Task: estimate the r2SCAN+rVV10 result for polar orthorhombic (Pca21) ZrO2 with V on 6.25% of the cation sites and N on 3.12% of the anion sites (stress-free, one quasi-random Zr30V2O62N2 cell, uniform polarization reversal with the polar and spacer layers swapping roles).
Answer: mean travel of the anions relative to the cations 0.489 Å and effective charge of an anion over its travel -1.96 e